First-principles data

Within HSE06, ordered Mg0.25Zn0.75Se0.125S0.375Te0.5 (space group Fmm2, orthorhombic) is found to have an energy of mixing from MgZn3Se2Te2 and MgZn3S2Te2 in the Pmm2 structure of 4.928 meV/atom.